Computed values

Calculations on the Hf1 Mn2 O8 W1(010) surface [Cmmm, orthorhombic] (7.0 Å thick) with r²SCAN (remark: not the ground state) yield an electron affinity of 5.6 eV.
With r²SCAN, we obtain for the (001) surface of Au2Al [I41/amd] (5.7 Å film) an average DOS within approximately ±0.2 eV of the Fermi level of 0.400 states/eV per atom.
Calculations on the Ga1 Si3 Y3(100) surface [Imm2, orthorhombic] (9.7 Å thick) with r²SCAN yield a specific surface energy of 1.2 J m⁻².
Calculations on Ba1 Ga1 Mn1 Pd1 [Cm, monoclinic] with HSE yield a net magnetic moment μ of 1.0 μB per atom.
Calculations on the H_i^{×} defect in Ba1 Cu2 Pt3 [P6/mmm, hexagonal] (periodic cell with 36 atoms) with r2SCAN+SOC yield an average DOS within approximately ±0.4 eV of the Fermi level of 0.464 states/eV per atom.
With r2SCAN+D3(BJ), we obtain for Bi2 In2 S1 Se1 Te4 [Cm, monoclinic] a directional harmonic mean hole mass ⟨1/m_h*⟩⁻¹ of 0.476 m₀ and a ΔH_mix relative to In4SSeTe4 (Cm) and Bi4SSeTe4 (Cm) of 13.21 meV per atom.
Calculations on the Mn_Cu defect (site 1 of 2) in Cu3 Ni1 O6 [Cmmm, orthorhombic] (substituted fraction x = 1/9) with GGA-PBEsol yield an average DOS within approximately ±0.4 eV of the Fermi level of 0.693 states/eV per atom, an electron spin polarization in an energy window around E_F of -0.86 % and a total magnetic moment per cell of 0.725 μB.
With HISS, we obtain for the Sb_Cr defect (14-fold site) in Cr [Pm-3n, cubic] (substituted fraction x = 1/32) an average DOS within approximately ±0.4 eV of the Fermi level of 0.429 states/eV per atom.
Calculations on the Vac_Nb^{×} defect in B1 Nb1 V1 [I4/mmm, tetragonal] (periodic cell with 30 atoms) with r²SCAN yield an average DOS within approximately ±0.4 eV of the Fermi level of 0.482 states/eV per atom.
Calculations on the (010) surface of Y2RhSi2 [C2/m] (6.3 Å film) with r²SCAN yield an average DOS within approximately ±0.2 eV of the Fermi level of 0.750 states/eV per atom.
With SevenNet-l3i5 (machine-learned potential), we obtain for the V_Al^{×} defect in Al1 Au2 Mn1 [P6_3/mmc, hexagonal] (32-atom cell, chemical potentials of the pure elements) an E_f of 1.2 eV.
Calculations on the Sn_Ta defect in 2H-TaS2 (substituted fraction x = 1/8) with r2SCAN+D3(BJ) yield a lattice parameter along the a axis of 3.355 Å, a cell parameter along the c axis of 12.16 Å, a mean distance between the dopant and its 6 nearest neighbours of 2.572 Å and a relative change in volume per atom of 2.656 %.
With optB88-vdW, we obtain for the Cu1 La1 Ni1 Y1(110) surface [F-43m, cubic] (4.9 Å thick) (remark: doubtful: it includes the strain energy of another functional's geometry) a specific surface energy of 1.1 J m⁻².
With r²SCAN, we obtain for the Ge1 Pt1 Te1(010) surface [Pca2_1, orthorhombic] (12.6 Å thick) a specific surface energy of 0.6 J m⁻².
Calculations on a neutral V vacancy (7-fold site) in V3O7 [Pmmn] (40-atom cell) with rVV10 (remark: doubtful) yield a largest on-site spin moment of 0.866 μB.
Calculations on Fe1 K2 O6 Ru1 [R-3m, rhombohedral] with GAM yield an average DOS within approximately ±0.4 eV of the Fermi level of 0.483 states/eV per atom, an electron spin polarization in an energy window around E_F of 1.25 % and a largest on-site spin moment of 3.415 μB.
With DFT-LDA, we obtain for Sb substituting for Si (site 3 of 4) in SnSi2N4 [Pm] (1 in 8) a total magnetic moment per cell of 1 μB and a largest on-site spin moment of 0.411 μB.
Calculations on a neutral O interstitial in IrO3 [R-3c] (32-atom cell, O-rich) with r²SCAN yield an E_f of 2.6 eV.
With MACE-MPA-0+D3(BJ) (machine-learned potential), we obtain for the B1 Rb1 S3(001) surface [P2_1/c, monoclinic] (8.4 Å thick) a specific surface energy of 0.5 J m⁻².
Calculations on the Ge_N defect (site 1 of 2) in Ag1 C4 N3 [Ima2, orthorhombic] (substituted fraction x = 1/12) with r2SCAN+D3(BJ) yield a lattice parameter along the a axis of 8.583 Å, a cell parameter along the c axis of 5.864 Å, an average nearest-neighbor distance at the doped site of 1.744 Å and a relative change in volume per atom of 3.111 %.
With r2SCAN+rVV10, we obtain for the Co2 Ni1 Pt6(010) surface [Fmmm, orthorhombic] (22.5 Å thick) an E_vac − E_F of 5.4 eV.
With HSE, we obtain for a (110) film of GdCu2In (about 9 Å thick, with Hf for the outermost Gd) an average DOS within approximately ±0.2 eV of the Fermi level of 0.447 states/eV per atom, an electron spin polarization in an energy window around E_F of 9.46 % and a largest on-site spin moment of 7.142 μB.
Calculations on Ag1 Al4 Cu2 [R-3m, rhombohedral] with MS-B86bl yield an average DOS within approximately ±0.4 eV of the Fermi level of 0.288 states/eV per atom.
Calculations on Cu2 Ga1 Ni3 [Cmmm, orthorhombic] with OFR2 yield an average DOS within approximately ±0.2 eV of the Fermi level of 0.572 states/eV per atom.
Calculations on a neutral B-on-Pt antisite (6-fold site) in BaLaPt8B2 [P6/mmm] (36-atom cell, from the pure elements) with r2SCAN+D3(BJ) yield an E_f of 1.9 eV.
Calculations on the B2 Ba2 Cd1 O6(100) surface [C2/m, monoclinic] (12.7 Å thick) with GGA-PBEsol yield an ionization potential (IP) of 4.2 eV.
With WC, we obtain for the Ba1 La2 O2(101) surface [I4/mmm, tetragonal] (4.1 Å thick) a calculated energy gap of 0.0 eV.
Calculations on the Ge_Sb defect (site 3 of 4) in In1 Na3 Sb2 [P2_1/c, monoclinic] (substituted fraction x = 1/16) with r²SCAN yield a lattice parameter along the a axis of 10.37 Å, a lattice parameter b of 7.933 Å, a cell parameter along the c axis of 16.56 Å, a mean distance between the dopant and its 9 nearest neighbours of 3.112 Å and a relative change in volume per atom of -0.962 %.
Calculations on Cd2 Ga1 Na1 O4 [I-42m, tetragonal] with r²SCAN yield a lattice parameter along the a axis of 5.215 Å and a cell parameter along the c axis of 8.540 Å.
Calculations on the Al1 As2 Ga2 N1(010) surface [Cm, monoclinic] (3.7 Å thick) with HISS (remark: doubtful: it includes the strain energy of another functional's geometry) yield a specific surface energy of 0.5 J m⁻².
Calculations on the Ca1 P3(100) surface [C2/m, monoclinic] (7.9 Å thick) with r²SCAN yield an ionization potential (IP) of 4.1 eV.
Calculations on the Li_Cd^{×} defect (site 3 of 3) in Cd3 Li1 O4 Rb1 [Cm, monoclinic] (periodic cell with 27 atoms) with TM yield a total magnetic moment per cell of 1 μB and a largest on-site spin moment of 0.336 μB.